Calculated properties

* BeI$_2$ (I4$_1$/acd): MS2 formation enthalpy -0.62 eV atom⁻¹ [experimental value: BeI2 (phase not stated): formation enthalpy = -192.5 kJ/mol, or -0.665 eV/atom (298.15 K)]
* antifluorite BBe$_2$: r²SCAN0 formation enthalpy 0.12 eV atom⁻¹ [experimental value: formation enthalpy = -16.7 kcal/mol (298 K)]
* In$_3$La (Pm-3m): BLYP formation enthalpy -0.43 eV atom⁻¹ [experimental value: formation enthalpy = -49.94 kcal/mol (AuCu3 type, 298 K, DTA)]
* Nb$_2$S$_{11}$Tl$_4$ (P-1): r²SCAN+D4 formation enthalpy -0.68 eV atom⁻¹
* SSiZr (P4/nmm): r²SCAN+rVV10 formation enthalpy -1.40 eV atom⁻¹
* CrB-type YSi (Cmcm): B3LYP formation enthalpy -0.79 eV atom⁻¹ [experimental value: formation enthalpy = -135 kJ/mol (298 K)]
* YLF (F$_4$LiY): revPBE formation enthalpy -3.64 eV atom⁻¹
* ScAg2 (I4/mmm): PET-OMat (a learned potential that was trained on PBE), at its own relaxed structure and not DFT's formation enthalpy -0.31 eV atom⁻¹